| Crystal | Symmetry | System | Method | Remark | Result |
|---|---|---|---|---|---|
| L10 CoPt | P4/mmm | ε_biax = +3% in the (001) plane | MACE-MPA-0 (machine-learned potential) | - | E_strained − E_unstrained 20.02 meV atom⁻¹; mean in-plane stress σ∥ (positive = tensile) 7.483 GPa |
| Cd2Ge3O8 | C2/m | +1.2% uniaxial strain along [100] | CHGNet 0.3.0 (machine-learned potential) | - | E_strained − E_unstrained 0.608 meV atom⁻¹; tension-positive uniaxial stress 1.366 GPa |
| cubic Cr3Ge | Fm-3m | ε_biax = +1% in the (111) plane | DFT-LDA | doubtful | E_strained − E_unstrained 3.122 meV atom⁻¹; mean in-plane stress σ∥ (positive = tensile) 4.275 GPa |
| cubic YTiF6 | Fm-3m | ε_biax = +1% in the (110) plane | r2SCAN meta-GGA | doubtful: the cells may be in different spin or electronic states, so their differences needn't come from the stated change | E_strained − E_unstrained -32.36 meV atom⁻¹; mean in-plane stress σ∥ (positive = tensile) 0.704 GPa |
| rhombohedral Cs2Rb2HgSb2 | R-3m | ε_biax = -2% in the (0001) plane | PET-MAD-S 1.6 (machine-learned potential) | - | E_strained − E_unstrained 2.664 meV atom⁻¹; mean in-plane stress σ∥ (positive = tensile) -0.512 GPa |
| TiWCSi | R3m | +2.4% biaxial strain in the (0001) plane | PET-MAD-S 1.6 (machine-learned potential) | - | E_strained − E_unstrained 14.35 meV atom⁻¹; mean in-plane stress σ∥ (positive = tensile) 7.317 GPa |
| triclinic C18H12Br4 | P-1 | ε_biax = +1.2% in the (001) plane | rVV10 | - | E_strained − E_unstrained 0.212 meV atom⁻¹; mean in-plane stress σ∥ (positive = tensile) 0.209 GPa |
| hexagonal LaTlSeTe | P-6m2 | ε_biax = -1.6% in the (0001) plane | r2SCAN meta-GGA | - | E_strained − E_unstrained 3.574 meV atom⁻¹; mean in-plane stress σ∥ (positive = tensile) -1.002 GPa |
| trigonal TiMoSe2Te2 | P3m1 | ε_biax = +2.4% in the (0001) plane | r²SCAN+rVV10 | - | E_strained − E_unstrained 12.95 meV atom⁻¹; mean in-plane stress σ∥ (positive = tensile) 3.577 GPa |
| hexagonal Fe2Mo | P63/mmc | (11-20) plane strained biaxially by +1.5%, remaining dimensions unchanged | EAM (force field) | - | E_strained − E_unstrained 8.819 meV atom⁻¹; mean in-plane stress σ∥ (positive = tensile) 7.016 GPa |
| PtCu3 | Pm-3m | -3% uniaxial strain along [110] | MEAM (force field) | - | E_strained − E_unstrained 5.809 meV atom⁻¹; tension-positive uniaxial stress -5.208 GPa |
| orthorhombic Ga6AsP5 | C222 | +1.6% axial strain along [010] at fixed cross-section | PET-OMat-S (machine-learned potential) | - | E_strained − E_unstrained 1.938 meV atom⁻¹; tension-positive uniaxial stress 1.821 GPa |
| trigonal SrMg5P4 | P-3m1 | strained +1.5% in shear between [11-20] and [0001] | PET-OMat-S (machine-learned potential) | - | E_strained − E_unstrained 0.505 meV atom⁻¹; τ 0.504 GPa |
| pyrite-type tin dioxide | - | strained +3.38% in shear between [110] and [001] | GGA-PBEsol | - | E_strained − E_unstrained 4.364 meV atom⁻¹; τ 3.690 GPa |
| trigonal ZrSn2PtS8 | P3m1 | +3% axial strain along [1-100] at fixed cross-section | r²SCAN+rVV10 | - | E_strained − E_unstrained 8.832 meV atom⁻¹; tension-positive uniaxial stress 4.307 GPa |
| tetragonal Fe4Ir | I4/m | ε_biax = +1.2% in the (100) plane | PET-OMat-S (machine-learned potential) | - | E_strained − E_unstrained 2.882 meV atom⁻¹; mean in-plane stress σ∥ (positive = tensile) 3.047 GPa |
| AuRh7 | Fm-3m | -2.4% uniaxial strain along [110] | SevenNet-0 (machine-learned potential) | - | E_strained − E_unstrained 5.427 meV atom⁻¹; tension-positive uniaxial stress -5.234 GPa |
| tetragonal Y2SeO6 | I-42m | ε_biax = -3% in the (110) plane | GGA-PBEsol | - | E_strained − E_unstrained 20.96 meV atom⁻¹; mean in-plane stress σ∥ (positive = tensile) -8.463 GPa |
| orthorhombic LaPdZn | Pnma | +2% axial strain along [001] at fixed cross-section | SevenNet-l3i5 (machine-learned potential) | - | E_strained − E_unstrained 2.540 meV atom⁻¹; tension-positive uniaxial stress 1.851 GPa |
| orthorhombic Hg2Cd3Se4Te | Imm2 | ε_biax = -1% in the (100) plane | Stillinger-Weber (force field) | - | E_strained − E_unstrained 1.600 meV atom⁻¹; mean in-plane stress σ∥ (positive = tensile) -0.889 GPa |
| trigonal Ti2W7 | P-3m1 | +3.6% axial strain along [1-100] at fixed cross-section | EAM (force field) | - | E_strained − E_unstrained 24.92 meV atom⁻¹; tension-positive uniaxial stress 13.08 GPa |
| gamma-CuTi-type TiAg | - | under uniaxial strain of -1.6% in the [110] direction | HSE06 hybrid DFT | - | E_strained − E_unstrained 0.953 meV atom⁻¹; tension-positive uniaxial stress -1.101 GPa |
| MoGe2 | P6222 | +0.75% biaxial strain in the (0001) plane | HSE06 hybrid DFT | - | E_strained − E_unstrained 1.773 meV atom⁻¹; mean in-plane stress σ∥ (positive = tensile) 2.507 GPa |
| monoclinic calcium metavanadate | C2/m | under uniaxial strain of -1.5% in the [010] direction | GGA-PBEsol | - | E_strained − E_unstrained 1.297 meV atom⁻¹; tension-positive uniaxial stress -2.069 GPa |